r²SCAN run on La2PdIn (space group P4/mmm) finished: width of the photon-energy range with hyperbolic dispersion = 0.00 eV, mean imaginary dielectric constant ε₂ due to interband transitions at wavelengths of 800 to 2500 nm = 34
r²SCAN run on Au4Ga4Sn3 (space group Immm) finished: NN Au–Ga separation = 2.60 Å, NN Au–Sn separation = 2.94 Å, Sn–Sn nearest-neighbor distance = 3.04 Å
r2SCAN shifted to the HSE06 gap run on Ca2Bi2O7 (space group Imma) finished: refractive index along the a axis at 589 nm = 2.38, RI at 589 nm (along b) = 2.31, refractive index nc at 589 nm = 2.30
HSE06 run on Rb4MgCd3Cl12 (space group Im-3m) finished: computed bandgap = 3.6 eV